near-interface O vacancy with 2 N substituted for 2 O beside it, for amorphous SiO2 on amorphous InGaZnO4, within non-crystalline SiO2, 0.3 Å from interface no. 1
functional: HISS
remark: one site in one model; a metastable level in HSE06; involves a charge at which two N have bonded as N2 or its anion; the defect moves or rebonds away from this site; includes a wider rearrangement of the stack; the same calculation in HSE06 missed its lab check
transition level above valence band of amorphous InGaZnO4 (+2/+1): 2.62 eV

C substituting for O near the a-HfO2/a-InGaZnO4 interface, within non-crystalline InGaZnO4, 0.9 Å from interface no. 1
functional: HSE06
remark: one site in one model; the glass itself may hold the carrier; includes a wider rearrangement of the stack; its depth differs with its charge; this method missed its lab check
transition level above valence band of amorphous InGaZnO4 (+6/+4): 1.70 eV

Zn substituting for Al near the a-Al2O3/a-InGaZnO4 interface, distance to interface 1 = 5.0 Å, in a-Al2O3, O coordination number 5
functional: r2SCAN
remark: one site in one model; the glass itself may hold the carrier; not converged with the cell's size; the same calculation in HSE06 missed its lab check
transition level above valence band of amorphous InGaZnO4 (0/-1): 0.92 eV